Within vdW-DF2, the (110) surface of GeSiO4 [C2221] (5.1 Å film) (remark: doubtful: it includes the strain energy of another functional's geometry) is found to have a surface energy σ of 0.75 J m⁻². Within PBE, the (11-20) surface of InAl4P2As3 [R3m] (6.0 Å film) is found to have a conduction band minimum below the vacuum level of 5.09 eV.